Simulation summary

- AgCuO2 (Pmna, No. 53): MACE-MPA-0 (machine-learned potential) energy relative to the Pmmm structure 31.92 meV/atom